First-principles data

Crystal & System & Theory & Remark & Vertical level above valence band of 4H-SiC (charge +2 to +1) [eV] & Relaxation energy after the vertical transition (charge +2 to +1) [eV] & Mass-weighted displacement ΔQ between the charge states (+2/+1) [amu^½ Å] \\
\hline
interstitial C near the interface of SiO2 on the polar faces of 4H-SiC (model 3) & 1.5 Å into the 4H-SiC from interface 1, the Si face, (0001), of 4H-SiC against SiO2, bonded to 2 C + 1 Si at charge +2, bonded to 1 C + 3 Si at charge -2 & HSE & one site in one model; the defect moves or rebonds away from this site; its depth differs with its charge; this method missed its lab check; includes rebonding & 1.28 & 0.98 & 13.7 \\